First-principles data

- In3AlO6 in R32: SCAN (remark: doubtful: it includes the strain energy of another functional's geometry) formation energy -2.2 eV/atom